Simulation summary

Q: What does r²SCAN+rVV10 give for the reaction MoCl5 → MoCl4* + Cl* at a full inhibitor layer of butanethiol (bound by BuSH → C4H9* + S* + ½ H2; 2.7 per nm²) on clean W(110) (1.48 nm² periodic slab model) (remark: the inhibitors move aside, over an unknown barrier)?
A: The Bader charge on the reacting Mo atom in the transition state is 1.11 e and the Bader charge on the reacting Cl atom in the transition state is -0.60 e.